With DFT (r2SCAN), we obtain for Cd4SSe2Te (space group P3m1, #156) a harmonic mean of the directional hole effective masses of 0.291 m₀. With DFT (LDA), we obtain for Fe2CoNi (space group P4/mmm, #123) a V/N of 11 Å³ per atom. Calculations on PbZn2I6 (space group R3m, #160) with DFT (LDA) yield a me* of 0.34 m₀. Calculations on LaLuN2 (space group P4/mmm, #123) with AM05 yield a frequency of the lowest Γ-point optical mode (negative values denote imaginary frequencies) of -381.9 1/cm. Calculations on SnSi2O6 (space group C2, #5) (under 4 GPa) with DFT (LDA) yield a maximum distance from O to its first-shell neighbors of 1.636 Å and a ΔV/V0 of -10.17 %. Calculations on Na3LiS4 (space group P3m1, #156) (-1% equibiaxial strain in (0001)) with DFT (PBEsol) yield a cell parameter a of 4.301 Å, a unit-cell parameter c of 19.99 Å, a crystallographic density Dx of 2.117 g/cm3, a mean nearest-neighbour distance of 2.474 Å, a minimum distance from Na to its nearest neighbors of 2.709 Å and a maximum distance from Na to its first-shell neighbors of 2.890 Å. Calculations on a two-dimensional (2D) nanosheet of WReSe4 with DFT (r2SCAN) yield an average DOS within approximately ±0.2 eV of the Fermi level of 0.453 states/eV per atom. With HSE06@PBE, we obtain for Be4SeTe3 (space group P-4m2) a calculated min. direct gap of 2.543 eV.